Calculated properties

## BaLa2In2S7 (No. 55), valence-band holes
HSE06 + SOC results
peak thermoelectric power factor per relaxation time at room temperature: 18 ×10¹⁰ W/(m K² s)
peak thermoelectric power factor per relaxation time at 600 K: 27 ×10¹⁰ W/(m K² s)
peak thermoelectric power factor per relaxation time at 900 K: 31 ×10¹⁰ W/(m K² s)